{"formula": "P1 Si1 Th2", "sg": "R-3m", "xc": "r²SCAN", "calculated VBM–CBM gap [eV]": 0.00}